Computed values

transition-state theory on HSE06-D3(BJ)//r2SCAN+rVV10 predicts that the reaction O-H* + Hf(NMe2)4 → O-Hf(NMe2)3* + HNMe2 (Hf(NMe2)4 = tetrakis(dimethylamido)hafnium) on aminated monoclinic HfO2(001), with 3.8 bridging NH2 and 3.8 bridging OH per nm² (1.06 nm² cell, gas at 10 Pa) (remark: r2SCAN+rVV10 missed its lab check on sticking probabilities; a lower path may exist; crowded by its periodic images; the slab has a lower form) has an Arrhenius activation energy of the reaction from the adsorbed state at 250 °C of 0.25 eV, a base-10 logarithm of the unimolecular rate constant from the adsorbed state in s⁻¹ at 250 °C of 11.5, a log10 of the reverse rate constant in s⁻¹ at 250 °C of 12.1 and a log10 of the reactive sticking probability at 250 °C of 0.0.